We ran PBE on the (110) surface plane of tetragonal Al1 Cr1 Mo1 (I4mm, tetragonal) (10.8 Å thick film) (remark: doubtful) and found that its E_vac − E_F is 4.81 eV. We ran PBE on a neutral vacancy on the sulfur sublattice in a sheet of Nb1 S2 (36-site supercell) and found that its E_vac − E_F is 5.86 eV. When the (110) surface plane of cubic ordered Nb₀.₅Ta₀.₅Mo (Fm3̄m, cubic) (6.8 Å thick film) is calculated with LDA, the E_vac − E_F is 4.86 eV. We ran PBEsol on the (110) surface plane of L10 PdAu (P4/mmm, tetragonal) (12.0 Å thick film) and found that its E_vac − E_F is 5.42 eV. When the (010) surface of FeSb2 (Pnnm) (6.5 Å film) is calculated with PBE, the E_vac − E_F is 4.61 eV. We ran r2SCAN on an isolated sheet of Hf1 Sn3 Te8 and found that its E_vac − E_F is 5.48 eV. We ran LDA on the (010) surface plane of MnP-type PtSi (7.2 Å thick film) and found that its E_vac − E_F is 5.11 eV. Experimentally, PtSi (Pnma) has a work function of 4.97 eV. When the (112̄0) surface plane of rhombohedral C1 Si3 (R3m, rhombohedral) (9.9 Å thick film) is calculated with MS2, the E_vac − E_F is 4.83 eV.